AgNaS (space group P-6m2) by MACE-MPA-0 (machine-learned potential) (remark: without LO-TO splitting) → highest zone-center phonon 201 cm⁻¹
SnZnCuRu (space group F-43m) by r2SCAN → density 9.748 g/cm³, mean distance to the nearest neighbour 2.682 Å, lattice constant a 6.194 Å, mean distance from the Cu site to its 8 nearest neighbours 2.682 Å